{"formula": "LaSi3N5", "sg": "P212121", "xc": "r2SCAN", "n(La 5d) per atom summed over filled states": 1.2, "mean energy of the filled lanthanum 5d states measured from the valence band edge [eV]": -2.33, "n(La 4f) per atom summed over filled states": 0.2, "mean energy of the filled lanthanum 4f states measured from the valence band edge [eV]": -1.58, "n(Si 3p) per atom summed over filled states": 1.1, "mean energy of the filled silicon 3p states measured from the valence band edge [eV]": -4.88}
{"formula": "VRh3In2", "sg": "P4/mmm", "xc": "r2SCAN + spin-orbit coupling", "magnetocrystalline anisotropy energy per unit volume [MJ/m³]": 0.088, "magneto-crystalline anisotropy energy E_MCA [meV per magnetic atom]": 0.051}
{"formula": "Sc2TaC2", "sg": "C2/c", "xc": "r2SCAN", "average volume per atom [Å³/atom]": 14.6}
{"formula": "La3Ni4P4", "sg": "Immm", "xc": "r2SCAN", "Drude plasma energy ħΩ_p [eV]": 2.38, "Fermi velocity v_F (rms) [×10⁵ m/s]": 3.00, "interconnect figure of merit ρλ [×10⁻¹⁶ Ω m²]": 27.5, "minimum plasma energy ħω_p [eV]": 1.22, "max. plasma freq. [eV]": 2.81, "resistivity–mean free path product along the best axis [×10⁻¹⁶ Ω m²]": 20.1}
{"formula": "W2RhPt", "sg": "P4/mmm", "xc": "r2SCAN", "mean W Bader volume [Å3]": 13.8, "mean Rh Bader volume [Å3]": 14.8, "mean Pt Bader volume [Å3]": 17.3}
{"formula": "Rb5LaO4", "sg": "Pmmn", "xc": "r2SCAN+rVV10", "n(Rb 4p) per atom summed over filled states": 5.9, "mean energy of the filled rubidium 4p states measured from the valence band edge [eV]": -10.83, "n(La 5d) per atom summed over filled states": 1.5, "mean energy of the filled lanthanum 5d states measured from the valence band edge [eV]": -1.29, "n(La 4f) per atom summed over filled states": 0.2, "mean energy of the filled lanthanum 4f states measured from the valence band edge [eV]": -0.86}
{"formula": "La6RuRh2Pt", "sg": "R3", "xc": "r2SCAN", "shortest La–Ru bond length [Å]": 2.83, "shortest La–Rh bond length [Å]": 2.89, "shortest La–Pt bond length [Å]": 2.96}
{"formula": "Ti4FeRu3", "sg": "Pmmm", "xc": "r2SCAN", "Drude plasma energy ħΩ_p [eV]": 4.00, "Fermi velocity v_F (rms) [×10⁵ m/s]": 5.85, "interconnect figure of merit ρλ [×10⁻¹⁶ Ω m²]": 18.4, "minimum plasma energy ħω_p [eV]": 3.06, "max. plasma freq. [eV]": 4.47, "resistivity–mean free path product along the best axis [×10⁻¹⁶ Ω m²]": 14.5}
{"formula": "C12H12ClN3O5", "sg": "P-1", "xc": "r2SCAN+rVV10 shifted to the HSE06 gap", "refractive index in the long-wavelength limit": 1.88, "clamped-ion dielectric permittivity ε(∞)": 3.55, "RI at 589 nm": 2.07, "static electronic birefringence": 0.766, "optical anisotropy Δn (589 nm)": 1.146, "direct optical absorption onset E_onset at 1 μm⁻¹ [eV]": 2.83}
{"formula": "TaRhPd", "sg": "Cmcm", "xc": "r2SCAN", "average Bader charge of Ta [e]": 1.51, "average Bader charge of Rh [e]": -0.98, "average Bader charge of Pd [e]": -0.53}
{"formula": "Hf2TiPd4P4", "sg": "Pm", "xc": "r2SCAN", "C11 [GPa]": 206, "C12 [GPa]": 117, "C13 [GPa]": 105, "C22 [GPa]": 227, "C23 [GPa]": 120, "C33 [GPa]": 288}
{"formula": "LiSr2AlSi2", "sg": "Ibam", "xc": "r2SCAN", "average volume per atom [Å³/atom]": 23.9}
{"formula": "ScNbAs2", "sg": "R3m", "xc": "r2SCAN", "Im ε_inter at ħω = 3 eV": 18, "Im ε_inter at ħω = 5 eV": 11}
{"formula": "HfTa3N6", "sg": "P21/m", "xc": "r2SCAN", "unscreened free-carrier plasma energy ħω_p [eV]": 1.92, "smallest principal value of unscreened ħω_p [eV]": 1.33, "lowest plasmon energy [eV]": 16.20, "total solar absorptance of an opaque surface [%]": 67, "visible transmittance T_vis at a film thickness of 10 nm [%]": 54, "width of the hyperbolic region [eV]": 0.00}
{"formula": "Ta6Cr3Fe3C2", "sg": "Imm2", "xc": "r2SCAN", "DOS at the Fermi level (SOC included) [per eV per atom]": 0.38, "SOC-corrected cohesive energy [eV/atom]": 6.30}
{"formula": "SnV3O8", "sg": "Cm", "xc": "HSE06", "calculated minimum direct energy gap [eV]": 1.34, "calculated energy gap including spin-orbit interaction [eV]": 1.33}